Simulation summary

Q: What does r2SCAN + one-dimensional multiphonon theory with HSE06 coupling give for a pair made of the N vacancy and As incorporated on the N sublattice in Ga1 N1 (net spin 1 μB at charge 0 and 0 μB at charge -1) (remark: other routes probably dominate; such values missed their lab check badly, and real capture can be far faster)?
A: The direct MPE hole capture cross section at 300 K (initial charge -1) is 1.1e-23 cm².

Q: What does r2SCAN+rVV10 give for the band of the O-H stretch of hydrogen-bonded OH bonded to Ga and In (one mode per cell) at the reacting site before the step O-SiH3* + H2O → O-SiH2(OH)* + H2 (earlier: SiH3(NiPr2) binds at O-H and loses NiPr2 as HNiPr2) on amorphous InGaZnO4 surface with 6.9 OH groups per nm² (1.2 nm² cell) (remark: not checked against measurements; one small patch, and a learned potential made the glass)?
A: The per-cell infrared absorption intensity for light polarized normal to the surface is 10 km/mol.

Task: estimate the DFT (r2SCAN) result for a Be interstitial in orthorhombic Ir1 Si1 [Pnma] (remark: not checked against measurements).
Answer: dissolution energy of Be, referenced to bulk Be -0.10 eV

Task: estimate the r2SCAN on r2SCAN+rVV10 geometries result for a surface Rh atom (bonded to 9 Rh, and to O of the adsorbate; 0.1 Å above the adsorbate-free surface's top heavy atom; one of 2 alike) beside the adsorbed product of the step OMe* → H2C=O* + H* (earlier: OMe is adsorbed alone) on bare Rh(111) (coverage 1.01 per nm²) (remark: the product may have lower forms).
Answer: Bader charge on Rh in the ground state 0.13 e and Bader charge on core-ionised Rh, counting the hole's positive charge 0.01 e